{"formula": "amorphous In-Ga-Zn oxide (In:Ga:Zn = 5:1:3)", "case": "O atom (bonded to 1 In and 3 Zn at 1.94 to 2.23 Å), defect-free, quenched sample 2", "xc": "r2SCAN", "remark": "such values missed their lab check; a learned potential made the glass", "¹⁷O quadrupolar coupling constant C_Q [MHz]": 3.47, "EFG tensor asymmetry": 0.53}
{"formula": "the gas-phase reaction Mo(NtBu)2(Me-amd)2 + NH3 → Mo(NtBu)2(NH2)(Me-amd) + HMe-amd", "case": "Me-amd: N,N'-dimethylacetamidinato", "xc": "ωB97M-V", "transition-state imaginary wavenumber (magnitude) [cm⁻¹]": 719, "TS N-H bond distance (cleaving bond) [Å]": 1.414, "TS Mo-N bond distance (cleaving bond) [Å]": 3.292, "N-H distance of the forming bond at the TS [Å]": 1.173, "Mo-N distance of the forming bond at the TS [Å]": 2.212}
{"formula": "non-crystalline InGaZnO4", "case": "O atom (bonded to 2 In, 1 Ga and 1 Zn; 2.45 Å from the defect) at an O vacancy holding one H (charge -1; as H on metal; the missing O was bonded to 3 In; nearest metals In at 1.9 Å, In at 2.0 Å, In at 2.2 Å, Zn at 3.0 Å and In at 3.1 Å)", "xc": "r2SCAN", "remark": "not checked against measurements; a learned potential made the glass; it may ionize in a larger cell; metals trap two of the electrons, and in HSE06 such forms are almost never as stable as charge +1; without the cell's charged background, about 0.2 eV higher per unit of positive charge; with the core hole its sign may differ", "ΔEB(O 1s, initial state) with respect to the pristine-film O average [eV]": 0.15, "O 1s binding energy shift in the initial-state approximation, relative to the same atom without the defect [eV]": -0.20}
{"formula": "the reaction AlCpI2* → AlI2* + (Cp)* on Al-terminated Al3Ti(110)", "xc": "harmonic transition-state theory on optB88-vdW//rev-vdW-DF2", "remark": "the same calculation in rev-vdW-DF2 missed its lab check on barriers", "log10(k1/s⁻¹), forward step, T = 200 °C": 8.3, "log10(k1/s⁻¹), forward step, T = 300 °C": 9.1, "log10(k1/s⁻¹), forward step, T = 400 °C": 9.7, "log10 of the site-normalized backward rate constant in s⁻¹ at unit coverages, 300 °C": 9.5, "log10 of the fraction of gas-phase collisions with the surface that lead to reaction at 300 °C": 0.0}
{"formula": "adsorbate-free Mo(110)", "case": "F atom (bonded to W) of intact adsorbed WF6, areal coverage of 0.89 per square nanometer", "xc": "RPBE ΔSCF on r²SCAN+rVV10 geometries", "remark": "its lab check passed, but had no case like this; partly dissociated, with a bond stretched by over 18%; at best metastable, as a reacted form is lower", "F 1s core-electron binding energy (CEBE) from EF on a scale anchored to one measured line [eV]": 683.53}
{"formula": "cubic scandium oxide", "case": "pair made of fluorine at the oxygen position and interstitial hydrogen, lowest-energy configuration for each charge state", "xc": "HSE06", "remark": "the pair may not be bound; not checked against measurements", "min eig(Pij), elastic dipole tensor, q = +2, EF − E_VBM = 0 (positive for expansion) [eV]": 3.3, "middle eigenvalue of the elastic dipole tensor, charge state +2, EF at the valence band maximum (positive for lattice expansion) [eV]": 5.0, "largest principal value of the elastic dipole tensor in charge state +2 with the Fermi level at the VBM (positive for lattice expansion) [eV]": 7.4}
{"formula": "Al2O3 (amorphous, bare surface)", "case": "surface O atom (bonded to 2 Al, and to Al of the adsorbate; 0.1 Å above the adsorbate-free surface's top heavy atom; one of 2 alike) beside reacted AlMe3 (split into C2H6Al (on Al and O) and CH3 (on Al)), areal coverage of 0.90 per square nanometer", "xc": "r²SCAN ΔSCF on r²SCAN+rVV10 geometries", "remark": "its lab check passed, but had no case like this; one small patch, and a learned potential made the glass; other products may be lower", "O 1s binding energy (referenced to the vacuum level of the adsorbate-free surface, calibrated to one measured line) [eV]": 537.29, "XPS chemical shift of O 1s from the substrate component [eV]": 0.42, "initial-state component of the O 1s binding energy shift with respect to the substrate line [eV]": 0.32, "core-hole screening contribution to the O 1s BE shift relative to the substrate signal [eV]": 0.10}
{"formula": "the gas-phase protolysis AlH(CH3)2 + H2O2 → Al(CH3)2(OOH) + H2", "xc": "CCSD(T)//ωB97X-D3(BJ)", "remark": "the same calculation in ωB97M-V missed its lab check on activation energies", "activation enthalpy ΔH‡ at 298 K for the singlet pathway from isolated reactants [kJ mol⁻¹]": -19.7}
{"formula": "Ti-terminated rock-salt TiN(111) / bcc Mo(110) junction", "case": "layers bottom-up, 9:10 surface cells, max. strain 0.7%, close-packed directions parallel", "xc": "r²SCAN + Landauer transport", "remark": "this method missed its lab check on sharp joins of pure metals; an idealized interface", "areal resistance [fΩ m²]": 1.47, "mode-averaged reflection probability of electrons injected from the bottom TiN electrode [%]": 66.8, "mean electron reflection probability for incidence from the upper Mo [%]": 61.8, "Landauer G/A [×10¹⁵ S/m²]": 0.4380}
{"formula": "InAs (F-43m) with Se on 6.25% of the As sites (1.1×10²¹ cm⁻³)", "case": "periodic array of neutral dopants, at the undoped r2SCAN+rVV10 lattice, no spin-orbit coupling", "xc": "r2SCAN", "remark": "the same calculation in HSE06 missed its lab check", "calculated host band gap change from the same number of free electrons alone (jellium countercharge, no dopant atoms) [eV]": -0.015}
{"formula": "gas-phase reaction Ti(MeCp)(NH2)3 → Ti(MeCp)(NH2)2 + NH2", "xc": "a collision-limit estimate on CCSD(T)//PBE0-D3(BJ)", "remark": "not checked against measurements", "upper-bound log10 k(p→∞) at 200 °C, with k in s⁻¹": -17.2, "upper-bound log10 k(p→∞) at 300 °C, with k in s⁻¹": -11.0, "upper-bound log10 k(p→∞) at 400 °C, with k in s⁻¹": -6.7}
{"formula": "Al on N's site in a stack of amorphous Al2O3 between TiN(001) electrodes", "case": "1.8 Å from the electrode's outer plane at interface 1, at a site bonded to 1 Al + 5 Ti, 8.6×10¹³ per cm²", "xc": "LAK", "remark": "one site in one model; the defect moves or rebonds away from this site; includes a wider rearrangement of the stack; only its sign was checked against measurements", "ΔΦe, positive for increasing effective work function [eV]": -0.32}
{"formula": "amorphous In-Ga-Zn oxide (In:Ga:Zn = 4:1:1)", "case": "In atom (bonded to 5 O at 2.07 to 2.25 Å), defect-free, quenched sample 1", "xc": "r2SCAN", "remark": "such values missed their lab check, which had only other elements; a learned potential made the glass", "QCC C_Q for In-115 [MHz]": -217, "EFG tensor asymmetry": 0.61}
{"formula": "gas-phase reaction SiCl3(CH2CH2CH3) + SiH3OH → SiCl2(OSiH3)(CH2CH2CH3) + HCl", "case": "second reactant: a molecular model of a lone silanol, in its smallest model; surface modeled: silica", "xc": "transition-state theory with Eckart tunneling on CCSD(T)//ωB97X-D3(BJ)", "remark": "not checked against measurements; part of the path wasn't followed, so the barrier may be higher", "log10(k∞/cm³ molecule⁻¹ s⁻¹) at 100 °C": -25.4, "log10(k∞/cm³ molecule⁻¹ s⁻¹) at 200 °C": -23.3, "log10(k∞/cm³ molecule⁻¹ s⁻¹) at 300 °C": -21.9, "log10(k∞/cm³ molecule⁻¹ s⁻¹) at 400 °C": -20.9}
{"formula": "amorphous SiO2 with 4.1 OH per nm²", "case": "etch step (*O)2SiF2 + HF(g) + H2O(g) → (*O)SiF3 + *OH + H2O(g) (HF breaking the Si-O back bond, with H2O as the proton's relay; once the site has reacted with 1 HF), at a site where one Si atom starts bonded to F at 1.57, F at 1.58, O at 1.59, O at 1.61 Å, 1.45 nm² cell", "xc": "ωB97M-V//r²SCAN+rVV10", "remark": "not checked against measurements; one patch of a glass that a learned potential made; one site of one small amorphous model; the surface is metastable, as it has a lower form", "co-adsorption energy of both molecules before reaction (negative if bound) [eV]": -1.31, "energy of the separated products relative to the separated reactants [eV]": -0.60, "energy of reaction from the isolated reactants to the adsorbed products, without desorption [eV]": -1.10, "energy to desorb the gaseous product [eV]": 0.50}
{"formula": "p(2×2) asymmetric-dimer reconstruction of clean Si(100)", "case": "O atom (bonded to C, and to Si of the surface; O-C 1.31 Å, O-surface Si 1.83 Å) of intact adsorbed Mo(CO)6, areal coverage of 0.85 per square nanometer", "xc": "r²SCAN ΔSCF on r²SCAN+rVV10 geometries", "remark": "its lab check passed, but had no case like this; at best metastable, as a reacted form is lower; less sure, as electrons probably drifted into a level that the hole pulls down", "O 1s binding energy (referenced to the vacuum level of the adsorbate-free surface, calibrated to one measured line) [eV]": 537.28}
{"formula": "MoO2NCl* on the Mo/N-terminated β-Mo2N(001) surface", "xc": "rev-vdW-DF2", "total net Bader charge summed over the adsorbate atoms [e]": -1.96, "change in work function due to adsorption of one adsorbate per 1.08 nm² [eV]": 0.82, "highest harmonic vibrational frequency of the adsorbate [cm⁻¹]": 744}
{"formula": "hydroxylated monoclinic ZrO2(-111), with 4.5 bridging OH per nm²", "case": "reaction [C6H6N]* + Ru(tmm)(CO)3 → [C6H6N]Ru(tmm)(CO)2* + CO (Ru(tmm)(CO)3 = tricarbonyl(trimethylenemethane)ruthenium) at a full inhibitor layer of aniline (bound by aniline + OH* → C6H6N* + H2O; 2.3 per nm²), 1.33 nm² cell", "xc": "rev-vdW-DF2//r²SCAN+rVV10", "remark": "not checked against measurements; an unconfirmed saddle", "saddle-point energy relative to the isolated reactants [eV]": 1.31, "barrier height measured from the adsorbed state [eV]": 2.02}
{"formula": "O-precovered Ru(0001) (0.25 ML, hcp sites, 2×2)", "case": "C atom (in C6H18HfN3; bonded to 3 H and N; one of 6 alike) of the adsorbed product of the step Hf(NMe2)4 → Hf(NMe2)3* + NMe2*, areal coverage of 0.99 per square nanometer", "xc": "r²SCAN+rVV10", "remark": "the product may have lower forms", "shortest C-H bond distance [Å]": 1.09, "maximum C–H bond length [Å]": 1.11, "r(C-N) [Å]": 1.44, "height relative to the topmost heavy atom of the surface before adsorption [Å]": 2.3}
{"formula": "a-HfO2 with a surface OH coverage of 6.7 per nm²", "case": "HfCl4 adsorbed on a full inhibitor layer of acetic acid (bound by AcOH + OH* → C2H3O2* + H2O; 6.7 per nm²), less one molecule per cell,, 1.19 nm² surface unit cell, gas-phase pressure of 10 Pa", "xc": "transition-state theory on optB88-vdW//r²SCAN+rVV10", "remark": "not checked against measurements; one patch of a glass that a learned potential made; with estimated vibrations", "log10 θ_mol,eq (fractional, non-reactive) at 250 °C": 0.0}
{"formula": "gas-phase dissociation GaCl2(OMe) → GaCl(OMe) + Cl", "xc": "r²SCAN-D4//ωB97X-D3(BJ)", "remark": "not checked against measurements", "bond cleavage energy at 0 K [eV]": 4.13}
{"formula": "gas-phase reaction HfCp2(OMe)2 → HfCp2(OMe) + OMe", "xc": "PBE0-D3(BJ)", "reactant Hf-O distance to the leaving group [Å]": 1.953, "total Mayer-Wiberg bond order to the leaving ligand": 0.93, "relaxed force constant of the breaking bond [N/m]": 239, "Bader charge of the leaving ligand in the reactant [e]": -0.67, "unrelaxed electronic dissociation energy [kJ mol⁻¹]": 460}
{"formula": "gaseous OsF6", "case": "name: osmium hexafluoride", "xc": "ωB97X-D3(BJ)", "Hirshfeld partial charge on osmium [e]": 0.88, "partial charge per F atom (Hirshfeld) [e]": -0.14, "unpaired spin population on osmium from Hirshfeld analysis": 1.37, "Hirshfeld atomic spin population of each F": 0.10}
{"formula": "bare Co(0001) substrate", "case": "ordered monolayer of the carboxylic acid C9H18O2 (R-COOH → RCOO* + ½ H2, R = octyl), molecular coverage 4.76 nm⁻², 1 per periodic cell", "xc": "BEEF-vdW on rev-vdW-DF2 geometries", "remark": "this kind of calculation missed its lab check; such changes were mostly too negative", "work-function modification Δϕ due to the coating [eV]": -1.48}
{"formula": "AlN(0001), with three F for every four top Al atoms", "case": "surface F atom (bonded to Al; 0.1 Å below the adsorbate-free surface's top heavy atom; one of 2 alike) beside reacted HCl (split into Cl (on Al) and H (on F)), coverage 1.00 per nm²", "xc": "HSE06 ΔSCF on r²SCAN+rVV10 geometries", "remark": "its lab check passed, but had no case like this; the slab has an unscreened polarization field; the slab's own field lowers the top's lines by roughly 0.55 eV against the substrate's; other products may be lower", "F 1s binding energy (referenced to the vacuum level of the adsorbate-free surface, calibrated to one measured line) [eV]": 690.41}
{"formula": "atomic F adsorbed on chlorinated rutile TiO2(110), with 2.6 terminal Cl and 2.6 bridging Cl per nm²", "case": "surface concentration 0.87E14 cm-2", "xc": "r²SCAN+rVV10", "remark": "a bond of the surface opens", "q_ads (Bader, net) [e]": -0.71, "E_vac(after adsorption) − E_vac(before adsorption) [eV]": 0.00, "modulus of the adsorbate's Hirshfeld-projected spin magnetic moment [μB]": 0.00}
{"formula": "a-HfO2-coated a-Al2O3", "case": "Hf atom (bonded to 6 O at 1.99 to 2.71 Å; 3.6 Å from the defect's centre; 0.7 Å into the amorphous HfO2 from the interface) at an O vacancy (charge +2; 4.1 Å into the amorphous HfO2 from the interface) in a stack", "xc": "PBEsol ΔSCF on HSE06 geometries", "remark": "atoms' shifts narrowly missed their lab check; one small model of the interface; the frozen core made Hf's shifts 21% too large in test molecules", "Hf 4f binding energy shift relative to the average inside the defect-free amorphous HfO2 [eV]": 0.87, "initial-state part of ΔEB(Hf 4f) w.r.t. the mean EB of interior sites in amorphous HfO2 with the defect absent [eV]": 0.73, "final-state term in ΔEB(Hf 4f), taking the interior mean of the defect-free amorphous HfO2 as zero [eV]": 0.14}
{"formula": "CH3C* dissociation into CH3* and C* on Rh(111)", "xc": "rev-vdW-DF2", "d(C–C) at the saddle point for the bond being cleaved [Å]": 2.07, "magnitude of the TS imaginary frequency with the slab atoms held fixed [cm⁻¹]": 385, "transition-state net Bader charge of the adsorbate [e]": -0.32, "zero-point energy correction to the forward activation energy [eV]": -0.07}
{"formula": "nitrided SiO2 on the polar faces of 4H-SiC", "case": "Si atom (bonded to 3 C at 1.89 to 1.90 Å and 1 Si at 2.45 Å; 1.5 Å from the defect's centre; 0.7 Å into the 4H-SiC from the interface at the Si face (0001) of 4H-SiC) at an O vacancy (charge 0; 0.9 Å into the amorphous SiO2 from the interface at the Si face (0001) of 4H-SiC) in a stack", "xc": "PBEsol ΔSCF on HSE06 geometries", "remark": "atoms' shifts narrowly missed their lab check; one small model of the interface; the frozen core made Si's shifts 12% too large in test molecules", "ΔEB(Si 2p) relative to the same atom in the defect-free system [eV]": -0.55, "contribution of initial-state effects to the silicon 2p XPS shift compared with the same atom without the defect [eV]": -0.18, "Si 2p chemical shift due to final-state effects, relative to the same atom in the defect-free system [eV]": -0.37}
{"formula": "hcp titanium", "case": "pair made of a substitutional aluminum atom and a monovacancy, most stable configuration on the diffusion path", "xc": "PBEsol", "remark": "a rival form or path lies close; this method missed its lab check", "algebraically smallest eigenvalue of Pij, the elastic dipole tensor (positive if the crystal expands) [eV]": -7.1, "second-largest principal component of the elastic dipole tensor (positive if the defect expands the lattice) [eV]": -6.1, "elastic dipole tensor, max. principal value (> 0 for expansion) [eV]": -5.5}
{"formula": "amorphous SiBCN with 8% H (modelled as Si28B24N54C8H10)", "case": "reaction Si-C + H2 → Si-H + H-C of one molecule with one Si-C bond, at one 1.82 Å bond picked for a low transition state, with the attacked Si bonded to 3 N and 1 C, and the leaving C to 1 B and 2 Si at angles of 106° and 133° to the bond", "xc": "r²SCAN+rVV10", "remark": "barely checked against measurements; the glass is a bond-switching model; other bonds change too; this glass's gap and easiest reactions may be those of defects; probably about 0.2 eV too low, to judge by coupled cluster on molecules; the attacked bond doesn't fully break", "reaction barrier measured from the molecule's most stable state beside the bond [eV]": 1.53}
{"formula": "Hf6CoBi2", "sg": "P-62m", "case": "r2SCAN structure", "xc": "r²SCAN + spin-orbit coupling", "ρ₀λ product along a (constant mean free path approximation) [×10⁻¹⁶ Ω m²]": 70.9, "c-axis ρ₀λ figure of merit in the constant-mean-free-path approximation [×10⁻¹⁶ Ω m²]": 7.46, "ρ0λ from the directionally averaged conductivity in the constant-mean-free-path approximation [×10⁻¹⁶ Ω m²]": 18.5}